compound & space group & case & experimental value & functional & result \\
\hline
ZnS & P63mc & +3% biaxial strain in the (0001) plane, other dimensions held & unstrained ZnS (zincblende, F-43m): band gap 3.66 eV (300 K) & PBEsol0 & theoretical smallest direct gap 3.534 eV \\
ordered Sc0.25In0.25Ga0.5N & C2/m, monoclinic & - & - & hybrid DFT (HSE06) & theoretical smallest direct gap 3.197 eV \\
zircon-type HfSiO4 & - & - & - & TASK & theoretical smallest direct gap 7.192 eV \\
delafossite AgAlO2 & R-3m, rhombohedral & biaxially strained by -0.8% in the (0001) plane & - & rVV10 & theoretical smallest direct gap 2.783 eV \\
K2FCl & R-3m, rhombohedral & - & - & hybrid DFT (HSE06) & theoretical smallest direct gap 6.335 eV \\
ScGaWO6 & P-31c & - & - & r2SCAN+D3(BJ)-ATM & theoretical smallest direct gap 3.028 eV \\
ScBiS3 & R3c & -0.8% uniaxial strain along [1-100] & - & hybrid DFT (HSE06) & theoretical smallest direct gap 2.453 eV; energy relative to the unstrained cell 0.323 meV/atom; uniaxial stress, positive in tension -0.547 GPa \\
ordered Mg0.5Cd0.5Te & R3m, rhombohedral & -3% axial strain in the [0001] direction & - & r2SCAN0 & theoretical smallest direct gap 2.995 eV \\
1:2 ordered perovskite Ba3CaTa2O9 & - & [1-100], [11-20] shear strain component = +3% & - & DFT (r2SCAN) & theoretical smallest direct gap 3.982 eV \\
ordered In0.25Ga0.25Al0.5N & R-3m, rhombohedral & -3% axial strain in the [0001] direction & - & hybrid DFT (HSE06) & theoretical smallest direct gap 3.860 eV \\
AlClBrI & P2_1/m, monoclinic & - & - & HSE06+D3 & theoretical smallest direct gap 4.767 eV \\
ordered LiIn0.5Ga0.5Te2 & I-4, tetragonal & - & - & r2SCAN+D3(BJ) & theoretical smallest direct gap 2.120 eV \\
K2NaOI & P4/mmm, tetragonal & - & - & DFT (PBEsol) & theoretical smallest direct gap 1.273 eV \\
SrPb5Te6 & C2/m, monoclinic & biaxially strained by +4.5% in the (010) plane & - & MS-B86bl & theoretical smallest direct gap 1.070 eV \\
Cs2PdH4 & P4_2/mnm, tetragonal & +2.4% axial strain in the [001] direction & - & optPBE-vdW & theoretical smallest direct gap 2.783 eV \\
NaLiH2S2 & C2 & - & - & hybrid DFT (HSE06) & theoretical smallest direct gap 4.510 eV; hole mass (harmonic mean over directions) 1.643 m_e \\